Computed values

Ag<sub>2</sub>GeS<sub>2</sub>Se (space group Cmc2<sub>1</sub>) / r2SCAN meta-GGA (remark: doubtful) / hole effective mass m<sub>h</sub>* harmonically averaged over directions: 0.830 m0
BeZn<sub>4</sub>S<sub>5</sub> (space group R3m) / r2SCAN meta-GGA / hole effective mass m<sub>h</sub>* harmonically averaged over directions: 0.457 m0
Ba<sub>7</sub>SrPb<sub>2</sub>Te<sub>10</sub> (space group Amm2) / GGA-PBEsol / hole effective mass m<sub>h</sub>* harmonically averaged over directions: 0.410 m0
Cu4InGaAl2S8 (space group Amm2) / PBEsol+D3(BJ) / hole effective mass m<sub>h</sub>* harmonically averaged over directions: 0.433 m0
BaBi<sub>2</sub>O<sub>4</sub> (space group R-3m), sheet, number of layers: 3 / rVV10 / hole effective mass m<sub>h</sub>* harmonically averaged over directions: 0.744 m0
In<sub>2</sub>S<sub>3</sub> (space group Cm), sheet, 1 monolayer / r²SCAN+D3(BJ) / hole effective mass m<sub>h</sub>* harmonically averaged over directions: 0.942 m0
MgPb<sub>3</sub>S<sub>3</sub>Se (space group Cm) / GGA-PBEsol / hole effective mass m<sub>h</sub>* harmonically averaged over directions: 0.211 m0 / Hill-averaged shear modulus G<sub>H</sub>: 30.17 GPa / Young's modulus (Voigt–Reuss–Hill average): 76.94 GPa / Voigt-Reuss-Hill Poisson ratio ν<sub>VRH</sub>: 0.275 / polycrystalline longitudinal elastic wave velocity v<sub>l</sub>: 3.731 km/s
Li<sub>2</sub>YLuS<sub>4</sub> (space group I-4m2) / GGA-PBEsol / hole effective mass m<sub>h</sub>* harmonically averaged over directions: 0.532 m0 / Hill-averaged shear modulus G<sub>H</sub>: 41.00 GPa / Young's modulus (Voigt–Reuss–Hill average): 100.5 GPa / maximum zone-centre vibrational frequency of the computational cell: 306.9 cm^-1 / alloy formation enthalpy from the I41/amd parent compounds LiLuS<sub>2</sub> and LiYS<sub>2</sub>: 1.853 meV per atom / Voigt-Reuss-Hill Poisson ratio ν<sub>VRH</sub>: 0.225
YAP (YAlO<sub>3</sub>) / r2SCAN meta-GGA / hole effective mass m<sub>h</sub>* harmonically averaged over directions: 1.048 m0
chalcopyrite BeSiN2 (space group I-42d) / GGA-PBEsol (remark: doubtful) / hole effective mass m<sub>h</sub>* harmonically averaged over directions: 0.677 m0
Sn4PtS5Se5 (space group Cm), sheet, 2 layers / r²SCAN+D3(BJ) / hole effective mass m<sub>h</sub>* harmonically averaged over directions: 0.448 m0
SnGeS<sub>3</sub> (space group P2<sub>1</sub>/c), sheet, number of layers: 2 / rev-vdW-DF2 / hole effective mass m<sub>h</sub>* harmonically averaged over directions: 0.686 m0
SnGe3Se3Te (space group Cm) / GGA-PBEsol (remark: doubtful: the gap is so narrow that the bands may be inverted) / hole effective mass m<sub>h</sub>* harmonically averaged over directions: 0.118 m0
KPb<sub>2</sub>C<sub>2</sub>O<sub>6</sub>F (space group P6<sub>3</sub>/mmc), sheet, 1 monolayer / r²SCAN+D3(BJ) / hole effective mass m<sub>h</sub>* harmonically averaged over directions: 1.938 m0
Rb<sub>2</sub>AgCl<sub>7</sub> (space group C2/m) / DFT-LDA (remark: doubtful) / hole effective mass m<sub>h</sub>* harmonically averaged over directions: 3.674 m0
Mg<sub>2</sub>GaBiN<sub>4</sub> (space group Pmc2<sub>1</sub>) / r2SCAN meta-GGA (remark: doubtful) / hole effective mass m<sub>h</sub>* harmonically averaged over directions: 1.805 m0
Tl6AsPO8 (space group P3) / DFT-LDA / hole effective mass m<sub>h</sub>* harmonically averaged over directions: 1.635 m0
SbSeCl (space group C2/m), sheet, 1 layer / r²SCAN+D3(BJ) / hole effective mass m<sub>h</sub>* harmonically averaged over directions: 0.759 m0
Cu2ZrF8 (space group I422) / r2SCAN meta-GGA (remark: doubtful) / hole effective mass m<sub>h</sub>* harmonically averaged over directions: 7.003 m0
InAl<sub>4</sub>N<sub>5</sub> (space group I-4) / PBEsol+D3 (remark: doubtful) / hole effective mass m<sub>h</sub>* harmonically averaged over directions: 0.622 m0
MgAs<sub>4</sub> (space group P2<sub>1</sub>/c) / r2SCAN meta-GGA / hole effective mass m<sub>h</sub>* harmonically averaged over directions: 0.307 m0 / median photon energy hν for optical transitions: 3.857 eV
CsAgS3 (space group C2/c) / SCAN+rVV10 / hole effective mass m<sub>h</sub>* harmonically averaged over directions: 1.816 m0
Sr3SeTeS (space group C2/m) / DFT-LDA / hole effective mass m<sub>h</sub>* harmonically averaged over directions: 0.386 m0
In2AlPAs2 (space group I-4m2) / TPSS / hole effective mass m<sub>h</sub>* harmonically averaged over directions: 0.139 m0
Sr<sub>2</sub>GeS<sub>4</sub> (space group Fddd) / r2SCAN meta-GGA / hole effective mass m<sub>h</sub>* harmonically averaged over directions: 0.912 m0
CsRbAs3 (space group Fmmm) / DFT-LDA (remark: doubtful: the gap is so narrow that the bands may be inverted) / hole effective mass m<sub>h</sub>* harmonically averaged over directions: 0.404 m0
Sr<sub>2</sub>AlBiO<sub>6</sub> (space group I4/m) / GGA-PBEsol (remark: doubtful) / hole effective mass m<sub>h</sub>* harmonically averaged over directions: 1.664 m0
FrPbCO<sub>3</sub>F (space group P-6m2) / GGA-PBEsol / hole effective mass m<sub>h</sub>* harmonically averaged over directions: 0.837 m0 / elastic tensor component C<sub>11</sub>: 54.78 GPa / elastic tensor component C<sub>12</sub>: 59.46 GPa / elastic tensor component C<sub>13</sub>: 31.16 GPa / elastic tensor component C<sub>33</sub>: 81.48 GPa
WSSe (space group Pmma) / rev-vdW-DF2 / hole effective mass m<sub>h</sub>* harmonically averaged over directions: 0.761 m0
Rb<sub>2</sub>PdF<sub>3</sub>Cl (space group Amm2) / r2SCAN meta-GGA (remark: doubtful) / hole effective mass m<sub>h</sub>* harmonically averaged over directions: 2.083 m0
La2PbI2 (space group P-3m1), sheet, 1 layer / rVV10 (remark: doubtful: the gap is so narrow that the bands may be inverted) / hole effective mass m<sub>h</sub>* harmonically averaged over directions: 0.506 m0
HfZr3S8 (space group P2/m), sheet, 1 layer / r²SCAN+D3(BJ) / hole effective mass m<sub>h</sub>* harmonically averaged over directions: 0.277 m0